First-principles data

Q: What does PBEsol+DMFT give for a neutral Mg-site vacancy (site 1 of 4) in tetragonal Mg₇CuO₈ (No. 123) (32-atom simulation cell) (remark: doubtful: the result may owe much to the strain of another method's geometry)?
A: The largest lasting moment of a d shell in the paramagnet is 0.000 μB and the largest instantaneous moment of a d shell is 0.851 μB.

Task: estimate the PBEsol+DMFT result for Mo replacing Pb in rock-salt PbTe (1 in every 16 substituted).
Answer: largest lasting moment of a d shell in the paramagnet 3.436 μB and largest instantaneous moment of a d shell 3.619 μB

Q: What does PBEsol+DMFT give for tetragonal VMo₄Si₃ (No. 140)?
A: The largest lasting moment of a d shell in the paramagnet is 0.191 μB, the largest instantaneous moment of a d shell is 1.849 μB and the mass enhancement of the quasiparticles is 1.153.

Q: What does PBEsol+DMFT give for a (101̄0) thin film of Rh₂In₂Sn (around 8 Å in thickness, indices relative to the ordered structure's axes, outermost In exchanged for Ga)?
A: The largest lasting moment of a d shell in the paramagnet is 0.048 μB, the largest instantaneous moment of a d shell is 1.142 μB and the mass enhancement of the quasiparticles is 1.078.

Task: estimate the PBEsol+DMFT result for Si replacing Al (site 1 of 2) in tetragonal RhNiAl₂ (No. 123) (1 in every 12 substituted).
Answer: largest lasting moment of a d shell in the paramagnet 0.097 μB and largest instantaneous moment of a d shell 1.097 μB

Task: estimate the PBEsol+DMFT result for a neutral Mn vacancy (site 2 of 2) in Mn2Fe2Co2GaAl (P-4m2) (32-atom cell).
Answer: largest lasting moment of a d shell in the paramagnet 2.803 μB and largest instantaneous moment of a d shell 3.137 μB

Task: estimate the PBEsol+DMFT result for a (110) slab of monoclinic Rh₂CoSe₆ (No. 12) (film thickness 3.6 Å).
Answer: largest lasting moment of a d shell in the paramagnet 1.124 μB, largest instantaneous moment of a d shell 1.542 μB and mass enhancement of the quasiparticles 1.745

Q: What does PBEsol+DMFT give for orthorhombic Fe₃Al₂B₂ (No. 65)?
A: The largest lasting moment of a d shell in the paramagnet is 0.623 μB, the largest instantaneous moment of a d shell is 1.775 μB and the mass enhancement of the quasiparticles is 1.820.

Task: estimate the PBEsol+DMFT result for tetragonal SrCoZnP (No. 129).
Answer: largest lasting moment of a d shell in the paramagnet 0.288 μB and largest instantaneous moment of a d shell 1.409 μB

Task: estimate the PBEsol+DMFT result for Mn replacing Ru in monoclinic LiLa₂RuO₆ (No. 12) (1 in every 4 substituted) (remark: not the ground state).
Answer: largest lasting moment of a d shell in the paramagnet 2.903 μB and largest instantaneous moment of a d shell 3.132 μB

Q: What does PBEsol+DMFT give for rhombohedral Ni₃InSnSe₂ (No. 166)?
A: The largest lasting moment of a d shell in the paramagnet is 0.059 μB and the largest instantaneous moment of a d shell is 0.981 μB.

Task: estimate the PBEsol+DMFT result for a neutral interstitial H atom in hexagonal TaVSi (No. 189) (27-atom simulation cell).
Answer: largest lasting moment of a d shell in the paramagnet 0.520 μB and largest instantaneous moment of a d shell 1.908 μB

Q: What does PBEsol+DMFT give for Si replacing O (next to 2 Nb and 1 Sc) in wolframite-type ScNbO₄ (No. 13) (6.25% Si doping)?
A: The largest lasting moment of a d shell in the paramagnet is 0.030 μB and the largest instantaneous moment of a d shell is 1.446 μB.

Q: What does PBEsol+DMFT give for tetragonal CsNiC₂N₂Br (No. 139)?
A: The largest lasting moment of a d shell in the paramagnet is 1.794 μB and the largest instantaneous moment of a d shell is 1.866 μB.

Task: estimate the PBEsol+DMFT result for Mn replacing Hg in tiemannite (HgSe) (1 in every 16 substituted).
Answer: largest lasting moment of a d shell in the paramagnet 4.784 μB and largest instantaneous moment of a d shell 4.808 μB

Q: What does PBEsol+DMFT give for a neutral Sn-site vacancy (6-fold site) in rhombohedral Mn₃Sn₂S₂ (No. 166) (28-atom simulation cell)?
A: The largest lasting moment of a d shell in the paramagnet is 2.927 μB and the largest instantaneous moment of a d shell is 3.253 μB.

Task: estimate the PBEsol+DMFT result for a neutral Y-on-Mn antisite defect in tetragonal YMn₂B₂ (No. 139) (25-atom simulation cell).
Answer: largest lasting moment of a d shell in the paramagnet 1.282 μB and largest instantaneous moment of a d shell 2.305 μB

Q: What does PBEsol+DMFT give for monoclinic K₂NiTe₂ (No. 12)?
A: The largest lasting moment of a d shell in the paramagnet is 0.050 μB and the largest instantaneous moment of a d shell is 0.913 μB.

Task: estimate the PBEsol+DMFT result for L12 CrPt₃.
Answer: largest lasting moment of a d shell in the paramagnet 3.358 μB and largest instantaneous moment of a d shell 3.643 μB

Task: estimate the PBEsol+DMFT result for Co replacing Fe (site 4 of 4) in tetragonal Fe₄PtPd₂Ni₃ (No. 99) (25% Co doping).
Answer: largest lasting moment of a d shell in the paramagnet 2.572 μB and largest instantaneous moment of a d shell 2.796 μB

Task: estimate the PBEsol+DMFT result for a (100) slab of orthorhombic SrLaCo (No. 63) (film thickness 5.9 Å).
Answer: largest lasting moment of a d shell in the paramagnet 0.421 μB and largest instantaneous moment of a d shell 1.440 μB

Q: What does PBEsol+DMFT give for Fe replacing Cd in B1 CdSe (1 in every 16 substituted)?
A: The largest lasting moment of a d shell in the paramagnet is 3.298 μB and the largest instantaneous moment of a d shell is 3.365 μB.

Task: estimate the PBEsol+DMFT result for a neutral Mn-site vacancy in cubic Ta₃Mn (No. 223) (32-atom simulation cell).
Answer: largest lasting moment of a d shell in the paramagnet 0.822 μB and largest instantaneous moment of a d shell 2.251 μB

Task: estimate the PBEsol+DMFT result for a sheet of CrClBr2 (C2/m) (1 layer).
Answer: largest lasting moment of a d shell in the paramagnet 3.116 μB and largest instantaneous moment of a d shell 3.287 μB